Calculated properties

With PBE+D3(BJ), we obtain for hexagonal WMoS2Se2 [P-6m2] (-2% uniaxial strain along [1-100]) a mean transverse strain of 0.358 %.
Calculations on hexagonal Ti5Ge3 [P6_3/mcm] (-3% uniaxial strain along [0001]) with DFT (PBEsol) yield a mean transverse strain of 0.425 %.
Calculations on tetragonal Pb2HfTiO6 [P4mm] (+0.5% uniaxial strain along [001]) with DFT (PBEsol) yield a mean transverse strain of -0.125 %.
Calculations on hexagonal SnSiC2 [P6_3mc] (+1.5% uniaxial strain along [11-20]) with DFT (PBEsol) yield a mean transverse strain of -0.291 %.
Calculations on hexagonal KCo2Hg9 [P6/mmm] (-2% uniaxial strain along [1-100]) with DFT (PBE) yield a mean transverse strain of 0.904 %.
With DFT (PBE), we obtain for hexagonal Ti3SeS2 [P-6m2] (+0.5% uniaxial strain along [0001]) a mean transverse strain of -0.143 %.
With rev-vdW-DF2, we obtain for trigonal Ge3Si5C5Sn3 [P3m1] (+2% uniaxial strain along [1-100]) a mean transverse strain of -0.488 %.
With r2SCAN meta-GGA, we obtain for tetragonal Ca3Cu2O4Cl2 [I4/mmm] (+1.2% uniaxial strain along [001]) a mean transverse strain of -0.119 %.
Calculations on trigonal Cs4Au6S5 [P31m] (+0.5% uniaxial strain along [0001]) with DFT (PBEsol) yield a mean transverse strain of -0.152 %.
With DFT (PBEsol), we obtain for GeSi4 [R3m] (-0.75% uniaxial strain along [11-20]) a mean transverse strain of 0.158 %.
With DFT (PBE), we obtain for hexagonal TiZn2 [P6_3/mmc] (-1% uniaxial strain along [11-20]) a mean transverse strain of 0.240 %.
With DFT (PBEsol), we obtain for trigonal Ba2TiNbS6 [P-3m1] (-2.4% uniaxial strain along [1-100]) a mean transverse strain of 0.605 %.
Calculations on hexagonal Re [P6_3/mmc] (+1% uniaxial strain along [0001]) with DFT (PBE) yield a mean transverse strain of -0.244 %.
Calculations on rhombohedral Li4AgInSn2 [R-3m] (-0.75% uniaxial strain along [11-20]) with DFT (PBE) yield a mean transverse strain of 0.271 %.
With DFT (PBE), we obtain for rhombohedral Al2O3 [R3m] (+1.5% uniaxial strain along [11-20]) a mean transverse strain of -0.497 %.
Calculations on rhombohedral TiHfCN [R-3m] (-1% uniaxial strain along [11-20]) with DFT (PBEsol) yield a mean transverse strain of 0.221 %.
Calculations on hexagonal Na6SbBi [P-6m2] (+2% uniaxial strain along [0001]) with DFT (PBEsol) yield a mean transverse strain of -0.140 %.
With DFT (PBEsol), we obtain for tetragonal Ba2ZrSnO6 [P4/mmm] (-3% uniaxial strain along [001]) a mean transverse strain of 0.717 %.
With rev-vdW-DF2, we obtain for hexagonal WOSe [P-6m2] (-1.5% uniaxial strain along [0001]) a mean transverse strain of 0.069 %.
Calculations on MoSi2-type Au2Al (-2% uniaxial strain along [001]) with DFT (PBEsol) yield a mean transverse strain of 0.958 %.
Calculations on hexagonal BiVS4 [P-6m2] (+2.4% uniaxial strain along [11-20]) with PBE+D3(BJ) yield a mean transverse strain of -1.199 %.
Calculations on tetragonal SrTiO3 (+1.5% uniaxial strain along [001]) with DFT (PBEsol) yield a mean transverse strain of -0.425 %.
With r2SCAN meta-GGA, we obtain for PbCdSeTe [R3m] (-3% uniaxial strain along [11-20]) a mean transverse strain of 1.044 %.
Calculations on trigonal GeSi2 [P-3m1] (-2.4% uniaxial strain along [1-100]) with DFT (PBEsol) yield a mean transverse strain of 0.531 %.
Calculations on niggliite (PtSn) (-1.5% uniaxial strain along [0001]) with r2SCAN meta-GGA yield a mean transverse strain of 0.427 %.
Calculations on rhombohedral GaAl3P3As [R3m] (-1.2% uniaxial strain along [0001]) with DFT-LDA yield a mean transverse strain of 0.261 %.
Calculations on L11 NiCu [R-3m] (+1.5% uniaxial strain along [0001]) with DFT (PBEsol) yield a mean transverse strain of -0.339 %.
With DFT (PBEsol), we obtain for trigonal CaH12O6Br2 [P321] (+0.5% uniaxial strain along [0001]) a mean transverse strain of -0.078 %.
Calculations on AgIn [P3m1] (-0.8% uniaxial strain along [0001]) with r2SCAN meta-GGA yield a mean transverse strain of 0.303 %.
Calculations on hexagonal WMoS4 [P-6m2] (+3.6% uniaxial strain along [0001]) with PBE+D3(BJ) yield a mean transverse strain of -0.093 %.
Calculations on rhombohedral CdSnS3 [R3m] (-1.5% uniaxial strain along [1-100]) with PBE+D3(BJ) yield a mean transverse strain of 0.652 %.
Calculations on rhombohedral In2GaAlP4 [R3m] (-1.2% uniaxial strain along [11-20]) with DFT (PBE) yield a mean transverse strain of 0.295 %.